Computed values

* SrCuO2 (space group Cmcm), -1% uniaxial strain along [010]: DFT (r2SCAN) maximum first-shell O–neighbour separation r_max 1.956 Å, mean strain normal to the load axis 0.394 %